DFT results

La7AgMn8O24 (space group Pm-3m) by r2SCAN+U → electrons per atom (filled shells, Mn 3d) 4.9, band centre from the Fermi level (filled shells, Mn 3d) -4.67 eV, electrons per atom (filled shells, O 2p) 4.9, band centre from the Fermi level (filled shells, O 2p) -4.25 eV
orthorhombic Ag1 Si2 Sr3 (space group Pnma) by DFT-r2SCAN → electrons per atom (filled shells, Ag 4d) 9.8, band centre from the Fermi level (filled shells, Ag 4d) -4.94 eV, electrons per atom (filled shells, Si 3p) 4.0, band centre from the Fermi level (filled shells, Si 3p) -1.05 eV
hexagonal Ga3 Ir1 Sn2 Y3 (space group P-62m) by DFT-r2SCAN → electrons per atom (filled shells, Y 4d) 2.1, band centre from the Fermi level (filled shells, Y 4d) -2.75 eV, electrons per atom (filled shells, Ir 5d) 8.0, band centre from the Fermi level (filled shells, Ir 5d) -3.19 eV, electrons per atom (filled shells, Ga 4s) 1.1, band centre from the Fermi level (filled shells, Ga 4s) -7.14 eV
triclinic C7H12Ag3N3O6S (space group P-1) by r2SCAN+rVV10 → electrons per atom (filled shells, Ag 4d) 9.8, band centre from the valence band top (filled shells, Ag 4d) -2.94 eV, electrons per atom (filled shells, C 2p) 2.6, band centre from the valence band top (filled shells, C 2p) -5.60 eV, electrons per atom (filled shells, O 2p) 4.8, band centre from the valence band top (filled shells, O 2p) -4.14 eV